First-principles data

| Crystal | Space group | Case | Method | Remark | Result |
|---|---|---|---|---|---|
| 4H-SiC | P63mc | Sn on Si's site, 4H polytype, hexagonal (h) Si site, neutral, averaged over directions | PBEsol (partly with r2SCAN force constants) + T-matrix and Boltzmann transport | the same calculation in r2SCAN missed its lab check; from a small supercell, whose images affect the defect strongly | lattice thermal conductivity κ_L (300 K, 1e17 defects/cm³) 420 W m⁻¹ K⁻¹; phonon heat conductivity for 1 × 10¹⁸ defects per cubic centimetre at 300 K 385 W m⁻¹ K⁻¹; k_L (300 K, defect conc. 1e19 cm⁻³) 292 W m⁻¹ K⁻¹; k_ph (300 K, defect conc. 1e20 cm⁻³) 159 W m⁻¹ K⁻¹ |
| β-Si3N4 | - | vacancy on Si's site, charge -4, no free-carrier scattering, averaged over directions | PBEsol (partly with r2SCAN force constants) + T-matrix and Boltzmann transport | the same calculation in r2SCAN missed its lab check on dopants that give free carriers; the defect's scattering is probably a little low; this method makes the pure crystal's conductivity far too high; a lower structure may have been missed; this charge state may not be the stable one | lattice thermal conductivity κ_L (300 K, 1e17 defects/cm³) 162 W m⁻¹ K⁻¹; phonon heat conductivity for 1 × 10¹⁸ defects per cubic centimetre at 300 K 158 W m⁻¹ K⁻¹; k_L (300 K, defect conc. 1e19 cm⁻³) 130 W m⁻¹ K⁻¹; k_ph (300 K, defect conc. 1e20 cm⁻³) 65.1 W m⁻¹ K⁻¹; κ_L at 300 K with 1 × 10²¹ defects/cm³ 24.1 W m⁻¹ K⁻¹ |
| diamond (C) | - | substitutional Te impurity, charge +2, no free-carrier scattering | r2SCAN + T-matrix and Boltzmann transport | this method missed its lab check on dopants that give free carriers; rough, as it's largely extrapolated to long waves | κ_L at 300 K with 1 × 10²¹ defects/cm³ 109 W m⁻¹ K⁻¹ |
| magnesium oxide (MgO) | - | P substituting for Mg, charge +1, no free-carrier scattering, 1e20 defects/cm³ | r2SCAN + T-matrix and Boltzmann transport | this method missed its lab check on dopants that give free carriers; the defect's scattering is probably a little low | lattice thermal conductivity κ_L at 300 K for a boundary mean free path of 20 nm 15.6 W m⁻¹ K⁻¹; lattice thermal conductivity κ_L at 300 K for a boundary mean free path of 100 nm 23.7 W m⁻¹ K⁻¹; lattice thermal conductivity κ_L at 300 K for a boundary mean free path of 1000 nm 31.8 W m⁻¹ K⁻¹ |